First-principles data

crystal	case	method	remark	result
amorphous InGaZnO_x (In/Ga/Zn molar ratio 1/3/2)	O atom (neighbours Ga at 1.86 Å (which has 4 O), Ga at 2.04 Å (5 O), Zn at 2.14 Å (5 O), In at 2.41 Å (6 O); 2.33 Å from the defect) at an O vacancy (charge +2; the missing O was bonded to 2 Ga and 1 Zn; nearest metals Ga at 2.0 Å, Zn at 2.2 Å, Ga at 2.2 Å, Ga at 2.9 Å and Ga at 2.9 Å), 1 eV broadening, energy scale calibrated to ZnO's measured peak	LAK with a full core hole on r²SCAN geometries	such values missed their lab check; a learned potential made the glass	E<sub>onset</sub> (O K-edge, σ = 0.25 Mb) 532.28 eV; O K-edge XAS intensity-weighted average energy (IWAE, 528–548 eV) 538.08 eV; O K-edge NEXAFS peak position (1st of 2) 534.1 eV; O K-edge photoabsorption peak location (no. 2 of 2) 538.5 eV
amorphous InGaZnO_x (In/Ga/Zn molar ratio 4/1/1)	O atom (neighbours Ga at 1.83 Å (which has 4 O), Zn at 2.02 Å (4 O), In at 2.09 Å (5 O); 2.58 Å from the defect) at an O vacancy (charge +2; the missing O was bonded to 2 In, 1 Ga and 1 Zn; nearest metals Zn at 2.2 Å, Ga at 2.3 Å, In at 2.5 Å, In at 2.5 Å and Ga at 3.2 Å), 1 eV broadening, energy scale calibrated to ZnO's measured peak	r²SCAN with a full core hole	such values missed their lab check; a learned potential made the glass; includes a lasting rearrangement of the glass	E<sub>onset</sub> (O K-edge, σ = 0.25 Mb) 531.83 eV; O K-edge XAS intensity-weighted average energy (IWAE, 528–548 eV) 538.23 eV; O K-edge NEXAFS peak position (1st of 2) 537.2 eV; O K-edge photoabsorption peak location (no. 2 of 2) 546.3 eV
amorphous In-Zn-O with In:Zn = 2:1	O atom (neighbours Zn at 1.95 Å (which has 4 O), Zn at 2.02 Å (5 O), In at 2.18 Å (5 O), In at 2.44 Å (6 O)), defect-free, quenched sample 8, 1 eV broadening, energy scale calibrated to ZnO's measured peak	LAK with a full core hole on r²SCAN geometries	such values missed their lab check; a learned potential made the glass	E<sub>onset</sub> (O K-edge, σ = 0.25 Mb) 531.38 eV; O K-edge XAS intensity-weighted average energy (IWAE, 528–548 eV) 538.25 eV; O K-edge NEXAFS peak position (1st of 3) 533.0 eV; O K-edge photoabsorption peak location (no. 2 of 3) 535.0 eV; energy of the 3rd of 3 peaks in the O K-edge XAS spectrum 538.8 eV
amorphous In-Zn-O with In:Zn = 1:3	O atom (neighbours Zn at 2.00 Å (which has 4 O), Zn at 2.00 Å (4 O), Zn at 2.09 Å (4 O), In at 2.16 Å (5 O); 3.21 Å from the defect) at an O vacancy (charge 0; the missing O was bonded to 2 In and 2 Zn; nearest metals In at 1.5 Å, In at 2.0 Å, Zn at 2.5 Å, Zn at 2.9 Å and Zn at 3.0 Å), 1 eV broadening, energy scale calibrated to ZnO's measured peak	r²SCAN with a full core hole	such values missed their lab check; a learned potential made the glass; includes a lasting rearrangement of the glass	E<sub>onset</sub> (O K-edge, σ = 0.25 Mb) 532.04 eV; O K-edge XAS intensity-weighted average energy (IWAE, 528–548 eV) 538.29 eV; O K-edge NEXAFS peak position (1st of 2) 533.5 eV; O K-edge photoabsorption peak location (no. 2 of 2) 545.0 eV
amorphous In-Ga-Zn oxide (In:Ga:Zn = 2:1:3)	O atom (neighbours Ga at 1.90 Å (which has 4 O), Zn at 2.00 Å (4 O), Zn at 2.08 Å (4 O), In at 2.45 Å (6 O), Zn at 2.50 Å (5 O)), defect-free, quenched sample 4, 1 eV broadening, energy scale calibrated to ZnO's measured peak	r²SCAN with half a core hole	such values missed their lab check; a learned potential made the glass	E<sub>onset</sub> (O K-edge, σ = 0.25 Mb) 532.29 eV; O K-edge XAS intensity-weighted average energy (IWAE, 528–548 eV) 538.42 eV; O K-edge NEXAFS peak position (1st of 2) 535.0 eV; O K-edge photoabsorption peak location (no. 2 of 2) 537.5 eV
amorphous InGaZnO_x (In/Ga/Zn molar ratio 5/1/6)	O atom (neighbours Zn at 2.04 Å (which has 4 O), In at 2.11 Å (6 O), In at 2.30 Å (6 O), In at 2.36 Å (6 O)), defect-free, quenched sample 7, 1 eV broadening, energy scale calibrated to ZnO's measured peak	LAK with a full core hole on r²SCAN geometries	such values missed their lab check; a learned potential made the glass	E<sub>onset</sub> (O K-edge, σ = 0.25 Mb) 531.29 eV; O K-edge XAS intensity-weighted average energy (IWAE, 528–548 eV) 538.12 eV; O K-edge NEXAFS peak position (1st of 2) 533.2 eV; O K-edge photoabsorption peak location (no. 2 of 2) 537.1 eV
amorphous Ga-Zn oxide (Ga:Zn = 1:1)	O atom (neighbours Ga at 1.85 Å (which has 4 O), Ga at 1.92 Å (4 O), Ga at 2.01 Å (5 O), Zn at 2.22 Å (4 O); 2.58 Å from the defect) at an O vacancy (charge +2; the missing O was bonded to 1 Ga and 3 Zn; nearest metals Ga at 2.1 Å, Zn at 2.2 Å, Zn at 2.2 Å, Zn at 2.2 Å and Ga at 3.0 Å), 1 eV broadening, energy scale calibrated to ZnO's measured peak	r²SCAN with a full core hole	such values missed their lab check; a learned potential made the glass; includes a lasting rearrangement of the glass	E<sub>onset</sub> (O K-edge, σ = 0.25 Mb) 533.18 eV; O K-edge XAS intensity-weighted average energy (IWAE, 528–548 eV) 538.91 eV; O K-edge NEXAFS peak position (1st of 3) 535.1 eV; O K-edge photoabsorption peak location (no. 2 of 3) 537.3 eV; energy of the 3rd of 3 peaks in the O K-edge XAS spectrum 538.8 eV
amorphous Ga-Zn oxide (Ga:Zn = 1:2)	O atom (neighbours Ga at 1.82 Å (which has 4 O), Ga at 1.89 Å (4 O), Zn at 2.00 Å (4 O)), defect-free, quenched sample 5, 1 eV broadening, energy scale calibrated to ZnO's measured peak	r²SCAN with a full core hole	such values missed their lab check; a learned potential made the glass	E<sub>onset</sub> (O K-edge, σ = 0.25 Mb) 532.50 eV; O K-edge XAS intensity-weighted average energy (IWAE, 528–548 eV) 538.69 eV; O K-edge NEXAFS peak position (1st of 3) 535.8 eV; O K-edge photoabsorption peak location (no. 2 of 3) 540.6 eV; energy of the 3rd of 3 peaks in the O K-edge XAS spectrum 544.3 eV
amorphous In-Zn-O with In:Zn = 1:2	O atom (neighbours Zn at 1.96 Å (which has 4 O), In at 2.15 Å (5 O), In at 2.15 Å (4 O), Zn at 2.21 Å (5 O); 2.2 Å from the defect) at an O vacancy (charge +2; the missing O was bonded to 1 In and 3 Zn; nearest metals Zn at 2.0 Å, Zn at 2.1 Å, Zn at 2.5 Å, In at 2.8 Å and In at 2.9 Å), 1 eV broadening, energy scale calibrated to ZnO's measured peak	r²SCAN with a full core hole	such values missed their lab check; a learned potential made the glass; includes a lasting rearrangement of the glass	E<sub>onset</sub> (O K-edge, σ = 0.25 Mb) 531.43 eV; O K-edge XAS intensity-weighted average energy (IWAE, 528–548 eV) 538.35 eV; O K-edge NEXAFS peak position (1st of 4) 532.9 eV; O K-edge photoabsorption peak location (no. 2 of 4) 534.8 eV; energy of the 3rd of 4 peaks in the O K-edge XAS spectrum 537.1 eV; O K-edge XANES peak energy (peak 4 of 4) 545.2 eV
amorphous In-Ga oxide (In:Ga = 1:5)	O atom (neighbours Ga at 1.83 Å (which has 4 O), Ga at 1.95 Å (5 O), Ga at 2.00 Å (4 O), In at 2.62 Å (6 O)), defect-free, quenched sample 5, 1 eV broadening, energy scale calibrated to ZnO's measured peak	LAK with a full core hole on r²SCAN geometries	such values missed their lab check; a learned potential made the glass	E<sub>onset</sub> (O K-edge, σ = 0.25 Mb) 532.35 eV; O K-edge XAS intensity-weighted average energy (IWAE, 528–548 eV) 538.90 eV; O K-edge NEXAFS peak position (1st of 3) 535.0 eV; O K-edge photoabsorption peak location (no. 2 of 3) 540.4 eV; energy of the 3rd of 3 peaks in the O K-edge XAS spectrum 543.1 eV
amorphous In-Ga-Zn oxide (In:Ga:Zn = 2:1:2)	mean spectrum of 8 random O atoms, defect-free, quenched sample 7, 1 eV broadening, energy scale calibrated to ZnO's measured peak	LAK with a full core hole on r²SCAN geometries	such values missed their lab check; a learned potential made the glass	E<sub>onset</sub> (O K-edge, σ = 0.25 Mb) 531.83 eV; O K-edge XAS intensity-weighted average energy (IWAE, 528–548 eV) 538.49 eV; O K-edge NEXAFS peak position (1st of 2) 535.0 eV; O K-edge photoabsorption peak location (no. 2 of 2) 538.7 eV
amorphous Ga-Zn-O with Ga:Zn = 1:5	O atom (of a hydroxyl; neighbours Zn at 2.02 Å (which has 4 O), Zn at 2.06 Å (5 O), Zn at 2.06 Å (4 O); H at 0.975 Å; 0.97 Å from the defect) at interstitial H (charge +1; as a hydroxyl; nearest metals Zn at 2.4 Å, Zn at 2.4 Å, Zn at 2.5 Å, Zn at 2.6 Å and Zn at 2.8 Å), 1 eV broadening, energy scale calibrated to ZnO's measured peak	r²SCAN with a full core hole	such values missed their lab check; a learned potential made the glass; includes a lasting rearrangement of the glass	E<sub>onset</sub> (O K-edge, σ = 0.25 Mb) 533.79 eV; O K-edge XAS intensity-weighted average energy (IWAE, 528–548 eV) 539.35 eV; O K-edge NEXAFS peak position (1st of 4) 536.0 eV; O K-edge photoabsorption peak location (no. 2 of 4) 538.4 eV; energy of the 3rd of 4 peaks in the O K-edge XAS spectrum 544.2 eV; O K-edge XANES peak energy (peak 4 of 4) 547.0 eV